With GGA-PBEsol, we obtain for Zn substituting for Ga in ScGaAl (P6̄m2) (1 in 12) a DOS within ~0.4 eV of EF of 0.376 states/eV per atom. Calculations on W substituting for Mo (site 3 of 4) in TaMo₄Se₁₀ (P1) (1 in 8) with rVV10 yield a DOS within ~0.4 eV of EF of 0.374 states/eV per atom. Calculations on Zn substituting for Cu in TiCoNiCu (Pmmm) (1 in 8) with GGA-PBEsol yield a DOS within ~0.4 eV of EF of 0.576 states/eV per atom. Calculations on Nb₄Mn₆SiGe (P3̄m1) with r²SCAN yield a DOS within ~0.4 eV of EF of 0.822 states/eV per atom, a spin polarization near the Fermi level of 10.63 %, a modulus of rigidity (Hill average) of 109.0 GPa, an aggregate Young's modulus Y (VRH) of 264.3 GPa, a highest spin magnetic moment among all atomic sites of 1.923 Bohr magnetons and an enthalpy of mixing ΔH_mix from the P63/mmc end members Nb₂Mn₃Ge and Nb₂Mn₃Si of 0.220 meV/atom. With r²SCAN, we obtain for Ga substituting for Ge in SrMg₆Ge₂ (P4/mmm) (1 in 8) a DOS within ~0.4 eV of EF of 0.305 states/eV per atom. With HSE, we obtain for SrAuZn (Pnma) a DOS within ~0.4 eV of EF of 0.490 states/eV per atom. With r2SCAN+SOC, we obtain for Pb substituting for Pd (11-fold site) in Fe2P-type Pd₂Ge (5.56% Pb) a DOS within ~0.4 eV of EF of 0.249 states/eV per atom. With WC, we obtain for Sr₂TiRuO₆ (P4/mmm) a DOS within ~0.4 eV of EF of 0.360 states/eV per atom. Calculations on Ni substituting for Co in Mn2CoAl2B2 (Cmmm) (1 in 5) with r²SCAN yield a DOS within ~0.4 eV of EF of 0.337 states/eV per atom, a spin polarization near the Fermi level of 35.21 %, a M_tot per cell of 6.482 Bohr magnetons and a highest spin magnetic moment among all atomic sites of 0.841 Bohr magnetons. With GGA-PBEsol, we obtain for neutral antisite vanadium on the Nb sublattice in NbV₄In (F4̄3m) (24-atom cell) a DOS within ~0.4 eV of EF of 1.263 states/eV per atom. With HSE, we obtain for Pt2Al3 (P-3m1) a DOS within ~0.4 eV of EF of 0.161 states/eV per atom. Calculations on a neutral Hf vacancy (site 3 of 3) in Hf3Ta4NbC8 (Cm) (48-atom cell) with HSE yield a DOS within ~0.4 eV of EF of 0.204 states/eV per atom.